| compound | theory | remark | thermodynamic threshold (T = 0 K) [eV] |
|---|---|---|---|
| Cl⁺ fragment ion production via e⁻ + ReCl5 → ReCl4 + Cl⁺ + 2e⁻ in the gas phase | CCSD(T)//ωB97X-D3(BJ) | not checked against measurements | 15.52 |